Simulation summary

crystal & system & method & remark & apparent activation energy relative to the separated reactants [eV] & energy barrier with respect to the adsorbed state [eV] & inhibitor-induced shift in transition-state energy (inhibited minus uninhibited surface, each at its best site) [eV] & energy of the adsorbed products relative to the separated reactants [eV] & energy of the separated products relative to the separated reactants [eV] \\
\hline
a-SiO2 with a surface OH coverage of 4.1 per nm² & reaction O-H* + HfCl4 → O-HfCl3* + HCl at a full inhibitor layer of 2,2,6,6-tetramethyl-3,5-heptanedione (enol) (bound by Hthd + OH* → C11H19O2* + H2O; 1.4 per nm²), less one molecule per cell,, 1.45 nm² supercell & r2SCAN+rVV10 & not checked against measurements; one patch of a glass that a learned potential made; the slab has a lower form & -0.97 & 0.48 & -0.24 & -1.03 & -0.65 \\